With DFT-r2SCAN, we obtain for tetragonal BeGeN2 (P4_12_12, #92) a r2SCAN-calculated ε_inf of 4.78.

Calculations on tetragonal AgCd2GaTe4 (I-4, #82) with DFT-HSE06 yield a theoretical energy band gap of 1.18 eV.

With DFT-HSE06, we obtain for tetragonal trimanganese tetraoxide (Mn3O4) (I4_1/amd, #141) a maximum atomic magnetic moment μ_max of 4.05 μB, a μ_0M_s of 0.00 T and a magnetic energy difference ΔE = E_other − E_FM (lowest-energy other order) of -63 meV per magnetic atom. In the lab, Mn3O4 (I41/amd) shows an ordered moment of 3.64 μB (hausmannite, for Mn, 4.7 K, octahedral B site) and a saturation magnetisation of 0.274 T (body-centred tetragonal, 0 K).

With DFT-r2SCAN, we obtain for tetragonal Cd2S4Si (I-42m, #121) a theoretical density of 3.65 g/cm3, an E_hull (compound itself excluded from the hull) of -1 meV/atom and a cohesive energy (E_coh) of 3.46 eV/atom.

Calculations on monoclinic AuBr4Cs (P2_1/c, #14) with DFT-HSE06 yield a theoretical smallest direct band-gap energy E_g,dir of 2.51 eV.

Calculations on Rb2SnBr5Cl (I4mm) with r2SCAN+rVV10 yield a ΔE_f of -1.47 eV/atom.

With diffusion Monte Carlo on cohesion (with LDA's fixed nodes), we obtain for monoclinic STe2 (C2, #5) an atomisation energy per atom calculated with diffusion QMC of 2.43 eV/atom.

Calculations on LiBePO4 (Pc) with DFT-HSE06 yield a theoretical smallest direct band-gap energy E_g,dir of 8.48 eV.

Calculations on BeAl2S4 (Fd-3m) with DFT-PBE yield a ΔE_f of -1.05 eV/atom.

Calculations on orthorhombic InNa5O4 (Pmmn, #59) with DFT-r2SCAN yield a theoretical energy band gap of 2.35 eV.

Calculations on K2InH2(BH4) (P-1) with r2SCANh yield a ΔE_f of -0.35 eV/atom.

With DFT-r2SCAN, we obtain for tetragonal CrSb4V (P4/nbm, #125) a bulk modulus B_0 of 55 GPa.

Calculations on tetragonal Co2GeMg4O8 (P4/nmm, #129) with r2SCAN+U yield a degree of spin polarisation of a current flowing in the best direction of 0.0 %, a largest altermagnetic splitting between spin-up and spin-down bands of 0.00 eV, an average AM spin splitting of 0.000 eV and an energy by which the lowest altermagnetic ordering is favored over its best non-AM competitor of -0.4 meV per magnetic atom.

Calculations on hexagonal BeNi4Sc (P6/mmm, #191) with DFT-r2SCAN yield a theoretical density of 6.72 g/cm3, an E_hull (compound itself excluded from the hull) of 70 meV/atom, a cohesive energy (E_coh) of 4.76 eV/atom and an electronic DOS g(E_F) of 0.67 per eV per atom.

Calculations on TiBeGe (P4/nmm) with r2SCAN+rVV10 yield a mean atomic volume of 13.2 Å³ per atom.

Calculations on monoclinic I12Mn5Na2 (P2/m, #10) with r2SCAN+U yield a theoretical density of 4.42 g/cm3 and an E_hull (compound itself excluded from the hull) of 15 meV/atom.